DFT results

Crystal; Symmetry; System; experimental value; Method; Remark; Result
Ca6SnSiO2; Fm-3m; -; -; r2SCAN; -; cell volume per atom 22 Å³ per atom
V2MoSi; P42/mmc; Hf substituting for V, 1 in 16; -; r2SCAN; -; "unit-cell parameter a 4.740 Å; lattice parameter c 4.865 Å; average distance from the impurity site to the 14 nearest atoms 2.830 Å; relative change in volume per atom 1.831 %"
Sc2AsTe; R-3m, No. 166; -; -; PET-OMat-S (machine-learned potential); -; enthalpy of formation -1.3 eV per atom
Mg-Sc-Rh compound Mg4ScRh5; P4/mmm, No. 123; -; -; SevenNet-0 (machine-learned potential); -; enthalpy of formation -0.6 eV per atom
Sr3CaO4; Pm-3m; neutral Ca-on-Sr antisite, 32-atom cell, from the pure elements; -; OFR2; doubtful: it includes the strain energy of another functional's geometry; E_f -0.3 eV
vanadium cobalt nickel silicide (VCo2NiSi5); P3m1, No. 156; (11-20)-oriented surface, 3.8 Å thick film; -; vdW-DF-C09; -; work function Φ 4.6 eV
copper tin sulfide (Cu2SnS3); Cmc21, No. 36; -; -; HSE06; -; computed E_gap 0.8 eV
Zr-Mn-Pt compound ZrMnPt2; I4/mmm, No. 139; -; -; PET-OMat-S (machine-learned potential); -; incompressibility 128 GPa
cesium bismuth fluoride (Cs2BiF6); P-3m1, No. 164; (10-10)-oriented surface, 5.6 Å thick film; -; PET-MAD-S 1.6 (machine-learned potential); -; E_surf 0.2 J/m2
silver tin indium selenide (AgSnInSe3); Cmcm, No. 63; (0 1 0)-oriented surface, 13.4 Å thick film; -; PET-MAD-S 1.6+D3(BJ) (machine-learned potential); -; E_surf 0.3 J/m2
ordered K2CuAs0.5Sb0.5; Amm2, No. 38; neutral point defect K_{i}, 32-atom host supercell, chemical potentials taken from the elemental phases; -; PET-OMat-S (machine-learned potential); -; E_f 1.4 eV
Ba5Ta4O15; P-3m1; -; optical gap 3.97 eV (hexagonal layered perovskite, powder, 298 K, UV-vis diffuse reflectance); LDA; -; "computed largest gap near E_F 3.067 eV; computed energy gap between occupied and unoccupied states 3.067 eV"
CaRhAsF(1 0 1) surface; P4/nmm, No. 129; 10.8 Å thick film; -; PBEsol+DMFT; -; "highest long-lived on-site d-electron moment in the paramagnetic (PM) phase 0.039 μ_B; max. d-shell μ_inst 1.162 μ_B; quasiparticle mass renormalization 1.048"
ordered Hf2Zr0.5Ti0.5N2O3; Cm, No. 8; -; -; MACE-MPA-0+D3(BJ) (machine-learned potential); -; "highest Γ-point phonon frequency of the simulation cell 682.4 cm^-1; E_mix (ref. Hf2TiN2O3 and Hf2ZrN2O3, both Amm2) 4.863 meV per atom"
ordered Sn0.125Si0.875C; Pmm2, No. 25; -; -; HSE06; -; enthalpy of formation -0.1 eV per atom
Nb2PtSi2; C2/m; Co substituting for Pt, 1 in 6; -; r2SCAN+rVV10; doubtful: it includes the strain energy of another functional's geometry; substitution energy E_sub 0.5 eV